VMo3N4 (P-6m2), +1.2% shear strain between [0001] and [1-100]
functional: r2SCAN+SOC
density of states within about 0.2 eV of the Fermi level: 0.348 states/eV per atom
energy relative to the unstrained cell: 1.049 meV/atom
shear stress: 2.928 GPa

tetragonal LiAu3Er4 (P4/mmm)
functional: PBEsol
remark: not the ground state
density of states within about 0.2 eV of the Fermi level: 4.064 states/eV per atom
spin polarisation near the Fermi level: -83.97 %
largest spin moment on one atom: 2.484 μB

SrCuO2 (Cmcm)
functional: r2SCAN+SOC
density of states within about 0.2 eV of the Fermi level: 0.168 states/eV per atom

orthorhombic HgCu2GeS2Te2 (Fmm2), lattice fixed to that of Cu2HgSnS2Te2
functional: PBEsol
density of states within about 0.2 eV of the Fermi level: 0.157 states/eV per atom